ZrTe3 (space group P21/m) by r2SCAN+D3(BJ) -> mean radius of the first coordination shell around the tellurium site 2.993 Å